Calculated properties

ruthenium (P63/mmc), triangular 6-atom Ru islands on the (0001) surface, unreconstructed, one layer high on the crystal's own sites, 6×6 cell, one bounded by A steps (square microfacets) and one by B steps (triangular microfacets); r2SCAN+rVV10 on rescaled PBEsol geometries (remark: not checked against measurements; includes the corners and the periodic images); energy of the A-step island minus the B-step island's 876 meV; energy of the A-step island minus the B-step island's (per atomic spacing of perimeter) 84.3 meV